First-principles data

With rev-vdW-DF2, we obtain for an ordered monolayer of the phosphonic acid C10H6F17O3P (R-PO(OH)2 → RPO3H* + ½ H2, R = 1H,1H,2H,2H-perfluorodecyl) on theta-TaN(0001) terminated by Ta (remark: this kind of calculation missed its lab check; at one density or more, a head's P has sunk onto the metal, so it's no plain phosphonate; at one density or more, a packing that reacted further is lower, so the layer may not last; at one density or more, a proton has passed between the heads, so the equation gives their average form) a grafting density giving the lowest per-molecule energy (of 2.69, 3.36 and 3.84) of 3.84 molecules/nm².
Calculations on an ordered monolayer of the carboxylic acid C19H38O2 (R-COOH → RCOO* + ½ H2, R = octadecyl) on clean Cu(110) with optB88-vdW on rev-vdW-DF2 geometries (remark: this kind of calculation missed its lab check) yield a grafting density giving the lowest per-molecule energy (of 3.72, 4.46 and 5.58) of 4.46 molecules/nm².
Calculations on an ordered monolayer of the phosphonic acid C7H9O3P (R-PO(OH)2 → RPO3H* + ½ H2, R = benzyl) on clean Co(0001) with optB88-vdW on rev-vdW-DF2 geometries (remark: this kind of calculation missed its lab check) yield a grafting density giving the lowest per-molecule energy (of 3.17, 3.81 and 4.76) of 4.76 molecules/nm².
With rev-vdW-DF2, we obtain for an ordered monolayer of the thiol C6H5F9S (R-SH → RS* + ½ H2, R = 1H,1H,2H,2H-perfluorohexyl) on uncoated RuAl(110) substrate (remark: this kind of calculation missed its lab check; r2SCAN+rVV10's magnetism here may be an artefact) a grafting density giving the lowest per-molecule energy (of 2.28, 2.66 and 3.19) of 3.19 molecules/nm².